Computed values

When amorphous As21Ge5Te74 is calculated with r2SCAN+rVV10 (remark: a learned potential made the glass), the density is 5.484 g/cm³, the Young's modulus is 19.162 GPa, the mean coordination is 2.453, the mean bond length is 2.714 Å and the formation energy is 0.109 eV/atom.
When Cu62Y38 metallic glass is calculated with DFT (r2SCAN) (remark: a learned potential made the glass), the density is 6.38 g/cm³.
We ran r2SCAN+rVV10 on amorphous 53.6La2O3–28.2Lu2O3–18.2HfO2 (mol%) (remark: a learned potential made the glass) and found that its density is 7.269 g/cm³, its Young's modulus is 90.173 GPa, its mean coordination of the cations is 6.090, its mean bond length is 2.348 Å and its formation energy is -3.690 eV/atom.
We ran r2SCAN+rVV10 on amorphous 44.2TiO2–33.1ZrO2–14.7Ta2O5–8Al2O3 (mol%) (remark: a learned potential made the glass) and found that its density is 5.430 g/cm³, its Young's modulus is 117.526 GPa, its mean coordination of the cations is 5.745, its mean bond length is 1.993 Å and its formation energy is -3.308 eV/atom.
When amorphous Si76P24 oxide is calculated with r2SCAN+rVV10 (remark: a learned potential made the glass), the density is 2.350 g/cm³, the Young's modulus is 65.097 GPa, the mean coordination of the cations is 4.036, the mean bond length is 1.603 Å and the formation energy is -2.784 eV/atom.
When amorphous 67.5SiO2–25La2O3–7.5ZrO2 (mol%) is calculated with r2SCAN+rVV10 (remark: a learned potential made the glass), the density is 4.38 g/cm³.
We ran r2SCAN+rVV10 on a-Ge44As8Se31Te17 (remark: a learned potential made the glass) and found that its density is 5.01 g/cm³.
We ran r2SCAN+rVV10 on amorphous 73.4SiO2–13.9Li2O–12.7B2O3 (mol%) (remark: a learned potential made the glass) and found that its density is 2.266 g/cm³, its Young's modulus is 62.682 GPa, its mean coordination of the cations is 3.795, its mean bond length is 1.668 Å and its formation energy is -2.804 eV/atom.